Simulation summary

We ran r2SCAN+U on rhombohedral iron(III) chloride (FeCl3) (R-3c, No. 167) and found that its maximum altermagnetic spin splitting is 0.24 eV and its E(lowest non-altermagnetic order) − E(lowest altermagnetic order) is 36.2 meV per magnetic atom.

We ran hybrid DFT (HSE06) on monoclinic GaNaSSe (Cc, No. 9) and found that its calculated minimum direct band gap is 3.27 eV.